Calculated properties

compound	symmetry	method	result
Cs2HfI5Cl	I4mm	r²SCAN+rVV10	shortest Hf–Cl bond length 2.41 Å; shortest Hf–I bond length 2.85 Å; shortest Cs–I bond length 4.03 Å
Ca3Ag9Ga2	Immm	DFT-r2SCAN	shortest Ag–Ga bond length 2.69 Å; minimum Ag–Ag interatomic distance 2.73 Å; shortest Ca–Ag bond length 3.19 Å
Sr2In3Bi2	C2/m	r²SCAN+rVV10	minimum In–In interatomic distance 2.89 Å; shortest In–Bi bond length 3.06 Å; shortest Sr–Bi bond length 3.50 Å
MgAgZn2	I-4m2	DFT-r2SCAN	shortest Ag–Zn bond length 2.78 Å; shortest Mg–Ag bond length 2.78 Å; shortest Mg–Zn bond length 2.78 Å
Sc₂PdZn₆	C2/m, No. 12	DFT-r2SCAN	shortest Pd–Zn bond length 2.47 Å; minimum Zn–Zn interatomic distance 2.50 Å; shortest Sc–Zn bond length 2.86 Å
LiH₂As₃O₉	P2₁/c, No. 14	DFT-r2SCAN	shortest H–O bond length 0.98 Å; shortest As–O bond length 1.63 Å; shortest Li–O bond length 1.97 Å
Na2AgAsSe4	I-4	r²SCAN+rVV10	shortest As–Se bond length 2.34 Å; shortest Ag–Se bond length 2.65 Å; shortest Na–Se bond length 2.90 Å
BaZnTiSe₄	P4/nbm, No. 125	r²SCAN+rVV10	shortest Ti–Se bond length 2.40 Å; shortest Zn–Se bond length 2.45 Å; shortest Ba–Se bond length 3.40 Å
Sr₅Sb₃	P6₃/mcm, No. 193	r²SCAN+rVV10	shortest Sr–Sb bond length 3.26 Å
AgH₄Te	C2/m, No. 12	r²SCAN+rVV10	minimum H–H interatomic distance 0.75 Å; shortest Ag–H bond length 2.49 Å; minimum Te–Te interatomic distance 2.77 Å
CsAgFe₂Br₈	P3̄, No. 147	r²SCAN+U+rVV10	shortest Fe–Br bond length 2.35 Å; shortest Ag–Br bond length 2.82 Å; shortest Cs–Br bond length 3.87 Å
YCo2GeN	Cmcm	DFT-r2SCAN	shortest Co–N bond length 1.81 Å; shortest Co–Ge bond length 2.36 Å; shortest Y–N bond length 2.50 Å